Within r2SCAN+rVV10, glassy La0.55Si0.45O1.72 (remark: a learned potential made the glass; this method failed its lab check; its conductivities tend to be low) is found to have a thermal conductivity at 600 K from Allen-Feldman theory of 0.707 W/mK.
glassy hafnium lanthanum oxynitride (La/(Hf+La) = 0.17, N/(N+O) = 0.31) was studied in r2SCAN+rVV10 (remark: a learned potential made the glass), where its density (d) equals 9.225 g/cm3, its Young's modulus E equals 144.691 GPa, its average cation coordination number equals 6.145, its average bond length d_avg equals 2.205 angstrom and its E_form equals -3.090 eV/atom.